{"formula": "La6Sn2BiTe3", "sg": "C2/m", "xc": "r2SCAN+rVV10", "mean atoms-in-molecules (AIM) charge on La [e]": 1.54, "mean atoms-in-molecules (AIM) charge on Sn [e]": -1.79, "mean atoms-in-molecules (AIM) charge on Bi [e]": -1.58, "mean atoms-in-molecules (AIM) charge on Te [e]": -1.36}
{"formula": "Ta3NbV4O20", "sg": "Pm", "xc": "DFT (r2SCAN)", "effective mass of electrons at an angle of 2° to the normal of the (100) plane [m0]": 0.65, "conduction-band effective mass at 2° from the c axis [m0]": 0.74, "electron mass parallel to the b-axis [m0]": 1.1}
{"formula": "CaGeO3", "sg": "P-1", "xc": "r2SCAN shifted to the HSE06 gap", "index of refraction at 50° to the b-axis for a wavelength of 589 nm": 1.75, "589 nm refractive index for polarization 40° off the c-axis": 1.76, "RI at 589 nm (vibration direction 32° from a)": 1.77}
{"formula": "NaBi(IO3)4", "sg": "Cc", "xc": "r2SCAN+rVV10", "hull distance [meV/atom]": 0.0, "E_coh [eV atom⁻¹]": 3.13, "theoretical density [g/cm³]": 5.62, "spin-orbit-corrected formation energy per atom [eV atom⁻¹]": -0.661}